Q: What does HSE give for the (100) ordered Hf₀.₅Ti₀.₅O₂ surface [I-4m2, no. 119] (7.8-Å-thick slab)?
A: The computed bandgap is 4.63 eV.
As measured, Hf0.5Ti0.5O2 (orthorhombic, Pbcn) has an optical gap of 3.42 eV (film, as deposited, indirect allowed transition, XPS Hf:Ti 0.48:0.52, optical absorption).

Task: estimate the LDA (VWN) result for Mo [Im-3m].
Answer: N(E) within ~0.2 eV of EF 0.633 states/eV per atom and average Fermi velocity 7.848 10⁵ m/s

Q: What does GGA-PBEsol give for the (11-20) BeCdSSe surface [R3m, no. 160] (3.9-Å-thick slab)?
A: The average nearest-neighbor distance is 2.156 Å, the z_max − z_min of the slab's atomic positions is 2.503 Å and the shortest interatomic distance is 2.010 Å.

Q: What does DFT-LDA give for the (100) IrSbS surface [Pmn2₁, no. 31] (3.8-Å-thick slab)?
A: The specific surface energy is 1.14 J/m^2.

Q: What does PET-MAD-S 1.6 (machine-learned potential) give for Sn₂GeSeTe₂ [P3m1, no. 156]?
A: The elastic stiffness constant C44 is 25.59 GPa and the ν_VRH is 0.232.

Q: What does GGA-PBEsol give for RhCu₂Ag [P2/m, no. 10]?
A: The K0 is 179 GPa.

Task: estimate the optB86b-vdW result for a Pb_Mo center in MoCoSi [F-43m, no. 216] (site fraction 1/8) (remark: doubtful).
Answer: N(E) within ~0.4 eV of EF 0.799 states/eV per atom

Task: estimate the GGA-PBEsol result for a neutral Gaᵢ center in ordered In₀.₈Ga₀.₂P [Cm, no. 8] (30 atoms per supercell).
Answer: maximum atomic displacement in the host lattice 0.093 Å